Simulation summary

Ra₃FeO₅ [I422] by DFT-r2SCAN => theoretical least direct gap 0.97 eV
Sr₂BN₂(N₃) [P2/m] by DFT-r2SCAN => energy above competing phases 112 meV/atom
Ni₂Mn₃F₁₀ [C2/m] by r²SCAN+U => volume 12.1 Å³/atom
BaMn₃P₃ [Pmm2] by DFT-r2SCAN => net magnetic moment 0.57 μB/atom